First-principles data

HISS run on In replacing Al near the interface of an amorphous Al2O3 layer on amorphous In3GaZn2O8, layer: amorphous Al2O3, distance from interface 1: 0.3 Å, bonded atoms: 4 O (remark: one site in one model; shallow levels aren't counted; a charge may be bound only by the small cell) finished: preferred charge state for a Fermi level at the valence band top of amorphous In3GaZn2O8 = 1 e, stable charge state with the Fermi level at the conduction band minimum of a-In3GaZn2O8 = 0.00 e
HSE06 run on Ga replacing Hf near the interface of an amorphous HfO2 layer on amorphous In3GaZn2O8, layer: amorphous HfO2, distance from interface 2: 1.2 Å, bonded atoms: 6 O (remark: one site in one model; shallow levels aren't counted) finished: preferred charge state for a Fermi level at the valence band top of amorphous In3GaZn2O8 = 1 e, stable charge state with the Fermi level at the conduction band minimum of a-In3GaZn2O8 = -1 e